Simulation summary

Fr2LiInAs2 [Ibam]; r2SCAN+rVV10; number of electrons in occupied 5s states per In atom: 1.1; centroid of the occupied In 5s PDOS (E_VBM = 0): -5.54 eV; number of electrons in occupied 5p states per In atom: 1.8; number of electrons in occupied 4s states per As atom: 1.7; centroid of the occupied As 4s PDOS (E_VBM = 0): -9.65 eV; number of electrons in occupied 4p states per As atom: 4.3
Y6Si2Te3S [C2/m]; r2SCAN+rVV10; average Bader volume per Y atom: 16.4 Å^3; average Bader volume per Si atom: 34.6 Å^3; average Bader volume per Te atom: 39.7 Å^3; average Bader volume per S atom: 29.6 Å^3
Ag4HfZr [P4/mmm]; r²SCAN; principal EFG component Vzz at the Hf site: 10.5 ×10²¹ V/m²; quadrupole asymmetry parameter for hafnium: 0.00; magnitude of the Hf quadrupole coupling constant: 855 MHz; highest ν_NQR(Hf): 183 MHz; principal EFG component Vzz at the Zr site: 4.13 ×10²¹ V/m²; quadrupole asymmetry parameter for zirconium: 0.00
PbMgSn2Cl8 [P2/m]; r2SCAN+rVV10; average Bader volume per Pb atom: 24.6 Å^3; average Bader volume per Mg atom: 5.7 Å^3; average Bader volume per Sn atom: 22.2 Å^3; average Bader volume per Cl atom: 32.3 Å^3